First-principles data

Calculations on triclinic RbHTe2O6F2 (P1) with HSE06 yield a calculated least direct gap of 4.61 eV and a calculated band gap with spin-orbit coupling of 4.41 eV.
With r2SCAN, we obtain for a neutral Ge vacancy in ZnIn2GeN4 (I-42m) (Ge-rich) a formation energy of 5.43 eV.
Calculations on hexagonal WSi2 (P6422) (no spin) with r2SCAN yield a formation energy of -0.24 eV/atom. In the lab, WSi2 (MoSi2-type, C11b, I4/mmm) shows a formation enthalpy of -92 kJ/mol (298 K).
Calculations on orthorhombic ZrNb2C2 (Immm) with r2SCAN yield a resistivity at 300 K of a square wire 8 nm wide in r2SCAN of 21.1 μΩ cm.
Calculations on the (110) surface of LuNi4Sn (F-43m) (no spin) with r2SCAN yield a surface energy of 1.75 J/m2.
With r2SCAN, we obtain for orthorhombic CaCu3Pt2Ru2O12 (Pmmn) a volume of 10.4 Å³/atom.
With r2SCAN, we obtain for triclinic La12UIr5O36 (P-1) a formation energy of -2.64 eV/atom.
Calculations on the (0001) facet of hexagonal SrNb4O8 (P63/mmc) with r2SCAN yield a work function of 1.92 eV.
Calculations on triclinic LiMgFeCr2VO8 (P-1) with r2SCAN yield a formation energy of -2.39 eV/atom.
Calculations on rhombohedral CuBe3AlO5 (R3m) with r2SCAN yield a shear modulus of 122 GPa and a Young's modulus of 306 GPa.
With r2SCAN, we obtain for triclinic ScNiPd4Pt8 (P-1) a largest atomic moment of 1.21 μB, a magnetisation of 0.16 T, a size of the spin polarisation at Fermi level of 16 % and a lead of parallel spins over the best other order of 22 meV per magnetic atom.
With r2SCAN, we obtain for the (111) facet of tetragonal Zr2TiSi2 (P4/mbm) a surface energy of 2.13 J/m2.
With r2SCAN, we obtain for monoclinic CaReO4 (P21/c) a volume of 13.4 Å³/atom.
Calculations on Sr15AcBiHf15O48 (P1) with r2SCAN0 yield a density of 7.86 g/cm³.
Calculations on monoclinic LiTa2N3 (C2/m) with r2SCAN yield a shear modulus of 163 GPa and a Young's modulus of 405 GPa.
Calculations on triclinic CrTa2Re2O15 (P-1) with r2SCAN+rVV10 yield a density of 6.49 g/cm³ and a cohesive energy of 6.11 eV/atom.